DFT results

## orthorhombic NbTi3Si2Ge2 (Pmmm)
AM05 results
remark: doubtful: it includes the strain energy of another functional's geometry
formation energy: -0.52 eV/atom

## B2NP (P3m1)
RPBE results
remark: without LO-TO splitting
highest zone-center phonon frequency: 963 cm-1

## orthorhombic ZrGeSi (Fdd2)
DFT (PBE) results
volume: 17.4 Å³/atom

## hexagonal Ca5As3H (P63/mcm), (0001) biaxial strain, ε = +1%
DFT (PBE) results
volume: 23.5 Å³/atom

## trigonal ZrSiC2 (P3m1)
DFT (PBEsol) results
mean electron effective mass: 0.92 m_e

## hexagonal HfVN2 (P-6m2)
PET-OMat-S (machine-learned potential) results
bulk modulus: 287 GPa

## CaYbMg4Bi4 (C2/m)
SevenNet-0 (machine-learned potential) results
lowest optical phonon at the zone centre (negative if imaginary): 27.31 cm⁻¹

## monoclinic SiGe2Sb4 (P21/m)
DFT (PBEsol) results
density: 4.911 g/cm³
mean distance to the nearest neighbour: 2.673 Å
lattice constant a: 10.84 Å
lattice constant b: 4.079 Å
lattice constant c: 11.04 Å
β of the conventional cell: 113.8 °